[AM05] HfZrO4 (Cmmm), at 4 GPa: volume = 12.3 Å³ per atom